First-principles data

Σ9 (771)/(-5-57)[1-10] asymmetric tilt grain boundary in rock-salt MgO
functional: DFT (r2SCAN)
largest cavity radius, center to nearest nucleus: 2.36 angstrom